Calculated properties

crystal & space group & theory & near-Fermi-level density of states (DOS, window half-width ≈ 0.2 eV) [states/eV per atom] \\
\hline
Ta3Si4Ge2 & C2 & WC & 0.365 \\